Calculated properties

crystal, symmetry, case, method, remark, result
Be-Ti co-doped wurtzite GaN with 8.33% Be and 8.33% Ti on the cation sites, -, "stress-free, one quasi-random Ga40Be4Ti4N48 cell, uniform polarization reversal through the layered hexagonal structure", LDA, not checked against measurements, "switching barrier E_b 366.2 meV per formula unit; end-point energy difference of the switching path (final minus initial) at fixed dopant arrangement -2.2 meV per formula unit; spontaneous polarisation along c, taken as half the switched charge 136.8 μC/cm2"
"fluorinated monoclinic HfO2(001), with 7.6 bridging F per nm²", -, "Hf atom (bonded to 3 N and 5 C, and to O and F of the surface) of intact adsorbed HfCp(NMe2)3, coverage 0.95 per nm²", r²SCAN ΔSCF on r²SCAN+rVV10 geometries, "its lab check passed, but had no case like this; one of several forms of this termination; the surface is metastable, as it has a lower form; its calibration, in a metal, may not carry over; less sure for a transition metal in a compound", "E_B(Hf 4f7/2) (adsorbate-free surface E_vac = 0, calibrated to one experimental line) 22.05 eV"
amorphous In-Ga-Zn oxide (In:Ga:Zn = 2:1:3), -, "In atom (bonded to 5 O; 3.95 Å from the defect) at an O vacancy (charge +2; the missing O was bonded to 3 In and 1 Zn; nearest metals In at 2.3 Å, In at 2.3 Å, In at 2.4 Å, Zn at 2.8 Å and Zn at 3.3 Å)", r2SCAN, "not checked against measurements; a learned potential made the glass; without the cell's charged background, about 0.2 eV higher per unit of positive charge; with the core hole its sign may differ", initial-state In 1s core-level binding energy shift relative to the In average in the defect-free film 0.39 eV; initial-state In 1s core-level binding energy shift relative to the same atom in the defect-free structure 0.14 eV
"a-SiC:H (42 at.% H, Si40C44H60)", -, "reaction Si-C + CH3OH → Si-OCH3 + H-C of one molecule with one Si-C bond, at one 1.89 Å bond picked as typical, with the attacked Si bonded to 4 C, and the leaving C to 2 H and 2 Si at angles of 105°, 107° and 115° to the bond", r²SCAN on r²SCAN+rVV10 geometries, not checked against measurements; the glass is a bond-switching model, insertion energy of the intact molecule from the gas phase to a site beside the bond in the empty glass 0.49 eV
W, Im-3m, "randomly placed Cr atoms on W sites, 25.0 per 100 lattice sites, atoms at rest, averaged over directions", r²SCAN + Kubo-Greenwood on PBEsol geometries, "the extrapolation to zero broadening is over 20% unsure; spin-orbit coupling, which is left out, would probably raise it", residual electrical resistivity 5.1 micro-ohm cm; ratio of residual resistivity ρ_0 to defect content 0.20 μΩ cm per % of sites
clean RuO2(110) surface, -, "ordered monolayer of the alcohol C12H26O (R-OH → RO* + H*, R = dodecyl, H* on a surface anion)", BEEF-vdW on rev-vdW-DF2 geometries, "not checked against measurements; r2SCAN+rVV10's magnetism here may be an artefact; a small difference, which magnifies errors; at one density or more, without spin, though the layer may be magnetic", reaction energy per additional molecule as coverage goes from 2.55 to 3.40 nm⁻² (negative if favourable) -1.6 eV
diffusion of the Si self-interstitial along the (211) twin boundary in C11b MoSi2, -, -, PBEsol, not checked against measurements, "migration barrier in the easiest direction minus the bulk's, plus the segregation energy -2.90 eV"
interstitial Pd in amorphous Ni55W45, -, "relaxed from the largest voids, mean over sites", r2SCAN, not checked against measurements; a learned potential made the glass; other atoms move most in some hops, solution energy at the easiest hop's saddle against bulk Pd 2.37 eV
bare β-Si3N4(0001), -, "Si atom (bonded to 2 H and 2 N, and to N of the surface) of intact adsorbed SiH2(NEt2)2, coverage 0.67 per nm²", r²SCAN ΔSCF on r²SCAN+rVV10 geometries, "not checked against measurements; the surface is metastable, as it has a lower form; partly dissociated, with a bond stretched by over 18%; at best metastable, as a reacted form is lower", Si 2p3/2 BE shift relative to Si with 2 H and 2 N neighbors in free SiH2(NEt2)2 molecules 0.64 eV; initial-state part of the Si 2p3/2 shift (relative to Si bonded to 2 H and 2 N in gaseous SiH2(NEt2)2) 1.95 eV; final-state (screening) part of the Si 2p3/2 shift (relative to Si bonded to 2 H and 2 N in gaseous SiH2(NEt2)2) -1.31 eV
monoclinic gallium oxide, -, "phosphorus atom occupying an oxygen lattice site (P_O), on the O site with 3 Ga neighbours at a mean 1.91 Å, net spin 0 μB at charge +1 and 1 μB at charge 0, in a metastable form at charge +1", DD-r²SCAN, a lower electronic state was found; one charge is never the lowest (negative U); one vibration describes it poorly; from an extrapolated curve; such values missed their lab check, "Huang–Rhys factor in charge state 0, starting from the geometry of charge state +1 58"
a shorted capacitor of wurtzite Al0.67Sc0.33N (0001) between Ti-ended TiN(111) electrodes, -, "8 cation planes thick, ordered alloy with zigzag chains of the rarer cation, rock-salt TiN strained to fit the film, abrupt single-domain model, with Pt in place of the metal of the electrode's first plane at its top interface, polarized toward the top interface, at the interface that the polarization points toward", r²SCAN+rVV10, not checked against measurements; the electrode is strained by up to 5.6%; an electrode reconstructed, "N_contacts/A for Al(film)–Pt(electrode) 14.5 per nm²; d_min(Al_film–Pt_electrode) 2.40 Å; avg. contact length, film Al to electrode Pt 2.71 Å; N_contacts/A for N(film)–Pt(electrode) 3.6 per nm²; d_min(N_film–Pt_electrode) 2.41 Å; avg. contact length, film N to electrode Pt 2.41 Å"
amorphous Ga-Zn oxide (Ga:Zn = 1:1), -, "Zn atom (bonded to 4 O; 3.80 Å from the defect) at an O vacancy (charge 0; the missing O was bonded to 2 Ga and 1 Zn; nearest metals Ga at 1.7 Å, Zn at 1.9 Å, Ga at 2.9 Å, Ga at 3.0 Å and Ga at 3.6 Å)", HSE06 on r²SCAN geometries, such values missed their lab check; a learned potential made the glass; includes a lasting rearrangement of the glass, ⁶⁷Zn quadrupolar coupling constant C_Q 10.9 MHz
Si (silicon), -, "platinum–selenium defect pair (Pt_Si–Se_Si), net spin 1 μB at charge +1 and 2 μB at charge 0", r2SCAN, the spin is unsure; such energies were too low in their lab check, "vertical emission energy for recombination of a conduction band electron with the defect in charge state +1 0.17 eV; vertical photoionization energy for electron emission from charge state 0 0.36 eV; photon energy of vertical emission on hole capture at charge 0, if radiative 0.41 eV; vertical photoionization energy for hole emission from charge state +1 0.60 eV"
theta-alumina, "C2/m, monoclinic", "oxygen vacancy defect (Vac_O), on the O site with 3 Al neighbours at a mean 1.79 Å, net spin 0 μB at charge 0 and 1 μB at charge -1", r2SCAN, "one charge would lose its carrier to a band; such barriers missed their lab check, and real ones can be far lower", classical electron capture barrier at charge 0 from the configuration coordinate diagram 0.32 eV
freestanding (100)-oriented nonpolar Pbcn Hf0.5Zr0.5O2 thin film with a thickness of 6 cation layers, -, "indexed on a 4.9 × 5.7 × 5.2 Å cell, Hf and Zr in alternate planes, with 1 HF taken up on each face per 30 Å² cell", one-shot HSE06 on r²SCAN+rVV10 orbitals and geometries, not checked against measurements; the bare film is only metastable, "mean HF uptake energy per molecule, relative to the adsorbate-free film (negative if downhill) -2.410 eV"
AlOs, "Pm-3m, cubic", molybdenum atom occupying an aluminum lattice site (Mo_Al), PBEsol on r²SCAN geometries, not checked against measurements, "Mo impurity formation energy, referenced to bulk Mo and bulk Al 0.48 eV"
pristine (010) facet of Pnma NiSi (smallest lattice constant b), -, "Hf atom (bonded to 4 I, and to 3 Si and 4 Ni of the surface) of intact adsorbed HfI4, coverage 0.89 per nm²", PBEsol ΔSCF on r²SCAN+rVV10 geometries, "not checked against measurements; the thin slab distorts; the surface is metastable, as it has a lower form; partly dissociated, with a bond stretched by over 18%; at best metastable, as a reacted form is lower; less sure for a transition metal in a compound", XPS chemical shift of Hf 4f7/2 vs. Hf bonded to 4 I in HfI4(g) (adsorbate-free surface work function added) -2.95 eV
amorphous In-Ga-Zn-O (In:Ga:Zn = 5:1:6), -, "O atom (neighbours Zn at 1.88 Å (which has 3 O), In at 2.06 Å (4 O), In at 2.12 Å (5 O); 2.43 Å from the defect) at an O vacancy (charge +2; the missing O was bonded to 3 In and 1 Ga; nearest metals In at 2.4 Å, In at 2.5 Å, Ga at 2.6 Å, In at 2.8 Å and Zn at 3.4 Å), 1 eV broadening, energy scale calibrated to ZnO's measured peak", r²SCAN with a full core hole, not checked against measurements; a learned potential made the glass, "cross section at the 1st of 4 maxima in the O K-edge NEXAFS spectrum 1.06 Mb; O K-edge absorption cross section at the 2nd of 4 peaks 0.64 Mb; O K-edge XAS peak height (absolute cross section, 3rd of 4 peaks) 0.41 Mb; O K-edge XAS intensity at the top of peak 4 of 4 (as a cross section) 0.47 Mb"
"Al-substituted ZnO in the zinc blende structure, 8.33% of cation sites, charge-balanced by empty cation sites (4.17% of cation sites)", -, "stress-free, one quasi-random Zn42Al4O48 cell", LDA, the same calculation in HSE06 missed its lab check, calculated band gap (counting any defect levels) 0.71 eV
amorphous GeSe, -, "one N2 molecule, at one cell's bottleneck, in a ring of 8 Ge and 5 Se atoms, centred 2.01 Å from the nearest atom of the undisturbed glass, closest contact N to Se 2.78 Å, at the transition state", r²SCAN+rVV10, "a learned potential made the glass; the barrier is only a lower bound for its path; a lower path may be missing; the top is approximate, as no saddle converged", molecular Bader charge -0.15 e; intramolecular bond distance 1.119 Å; maximum displacement d_max of any glass atom 0.99 Å; strain energy stored in the glass 0.85 eV
wurtzite AlN, P63mc, "B on Al's site next to O on N's site, charge 0, spin 1/2, about Cs symmetry, nucleus: Al with 4 N at 1.88 to 1.94 Å, 3.25 Å from the atom with the most spin", r²SCAN on HSE06 geometries, -, e²qQ/h of ²⁷Al -2.33 MHz; N↑ − N↓ in the atom's Voronoi cell 0.022 electrons
amorphous In-Ga-O with In:Ga = 1:5, -, "O atom (neighbours Ga at 1.82 Å (which has 5 O), Ga at 1.89 Å (5 O), Ga at 1.92 Å (5 O)), defect-free, quenched sample 7, 1 eV broadening, energy scale calibrated to ZnO's measured peak", r²SCAN with half a core hole, not checked against measurements; a learned potential made the glass, "cross section at the 1st of 3 maxima in the O K-edge NEXAFS spectrum 0.82 Mb; O K-edge absorption cross section at the 2nd of 3 peaks 0.90 Mb; O K-edge XAS peak height (absolute cross section, 3rd of 3 peaks) 0.99 Mb"
magnesium-doped 4H-SiC (P6_3mc) containing 1.3×10²¹ cm⁻³ of substitutional Mg_Si (2.78% of that sublattice), -, "periodic array of neutral dopants, site beside 4 C (quasi-cubic), at the undoped r2SCAN lattice, site symmetry 3m, no spin-orbit coupling", TASK on r²SCAN geometries, "not checked against measurements; another form is close in energy, and other methods may prefer it", "band velocity relative to the undoped band's, corrected for the dopant array's band folding, valence band, at the level one hole per dopant would reach 0.83; Bloch character retained by the unfolded valence band at the energy to which one hole per dopant would empty it 64 %; Mg-projected weight of the valence band at the energy reached by one hole per dopant 1.3 %; undoped-host share of the valence band on the replaced atom at the Fermi level for one hole per dopant 0.8 %"
substitutional P at the Ge dangling-bond position (2 Ge + 1 O back bonds) near GeO2/Ge(001), -, 0.8 Å into the Ge from interface 1, r2SCAN, one site in one model; not checked against measurements, passivation reaction energy (negative if exothermic) exchanging atoms with black P and Ge (Fermi level at mid-gap of Ge) -0.54 eV
(101) surface of α-cristobalite SiO2 with a single-silanol density of 4.9 nm⁻², -, "surface O atom (bonded to H and Si, and to Mg of the adsorbate; donating an H bond to O; 0.1 Å below the adsorbate-free surface's top heavy atom) beside intact adsorbed bis(N,N'-diisopropylacetamidinato)magnesium, coverage 0.61 per nm²", r²SCAN on r²SCAN+rVV10 geometries, "at best metastable, as a reacted form is lower", "ground-state QTAIM charge of O -1.53 e; O Bader charge (core-hole state, incl. hole charge) -0.94 e"
amorphous In-Ga oxide (In:Ga = 3:1), -, "O atom (bonded to 2 In and 1 Ga; 3.89 Å from the defect) at interstitial H (charge +1; as a hydroxyl; nearest metals Ga at 2.2 Å, In at 2.6 Å, In at 2.6 Å, In at 2.7 Å and In at 2.7 Å)", r2SCAN, "not checked against measurements; a learned potential made the glass; without the cell's charged background, about 0.2 eV higher per unit of positive charge; with the core hole its sign may differ", initial-state O 1s core-level binding energy shift relative to the O average in the defect-free film 0.05 eV; initial-state O 1s core-level binding energy shift relative to the same atom in the defect-free structure 0.01 eV
reaction Co(iPr-amd)2* + O* → Co(CH3CH(CH2)NC(CH3)NCH(CH3)CH3)(iPr-amd)* + OH* on Co(0001), -, "iPr-amd: N,N'-diisopropylacetamidinate", rev-vdW-DF2, -, net Bader charge on the adsorbate in the activated complex -1.39 e
antipolar orthorhombic Pbca HfO2 with a magnesium cation fraction of 6.25% and a compensating oxygen-vacancy concentration of 3.12% of O sites, -, "clamped to the polar phase's (111) plane at -2% biaxial strain, in its own lowest orientation, one quasi-random Hf30Mg2O62 cell", r²SCAN+rVV10, not checked against measurements, relative energy (polar Pca2_1 film = 0) -28.8 meV per formula unit
TiB2 (titanium diboride), "P6/mmm, hexagonal", interstitial beryllium diffusion, r2SCAN, -, Bader charge of Be in the lowest-energy configuration 1.42 e; Be magnetic moment in the lowest-energy configuration 0 μ_B; relaxation volume Ω_rel of the lowest-energy state 11.9 Å^3; shortest Be–B interatomic distance in the most stable configuration 1.79 Å
gaseous c-Si6H12, -, name: cyclohexasilane, binary-encounter-Bethe (BEB) theory on G0W0 levels//ωB97X-D3(BJ), not checked against measurements, total electron ionization cross section at 70 eV 26.3 Å²; total electron ionization cross section at 100 eV 24.0 Å²; total electron ionization cross section at 200 eV 17.3 Å²; total electron ionization cross section at 500 eV 9.41 Å²; total electron ionization cross section at 1000 eV 5.53 Å²
InP (indium phosphide), "F-43m, cubic", "Cu_In at the In core of the perfect 60° dislocation, Burgers vector 1/2⟨110⟩, line along ⟨110⟩, glide plane (111), core structure: glide set, with a 5/7 ring and a single period, one defect per 16.7 Å of line", HSE06 on r²SCAN geometries, the same calculation in r2SCAN missed its lab check in Si, "binding energy to the dislocation (positive = attractive) for a mid-gap Fermi level, charge state 0 at the core and -2 in the bulk 1.55 eV; E_b to the dislocation (q = 0, E_b > 0 attractive) 2.05 eV; E_b to the dislocation (q = -2, E_b > 0 attractive) 0.90 eV"
Hf0.5Zr0.5O2 (polar orthorhombic Pca2₁) doped with K on 6.25% of the cation sublattice and charge-balanced by vacancies on 4.69% of O sites, -, "stress-free, one quasi-random Hf15Zr15K2O61 cell, single domain, axis 1 the long one and 3 along the polarization as counted from fluorite", r2SCAN, not checked against measurements; a more distorted form of the stress-free polar phase is lower, "piezo coefficient d33 -1.0 pm/V; piezo coefficient d31 -2.5 pm/V; piezo coefficient d32 -3.8 pm/V; piezo coefficient d15 -3.3 pm/V; piezo coefficient d24 5.9 pm/V; d33,f (clamped film, along c) -3.03 pm/V"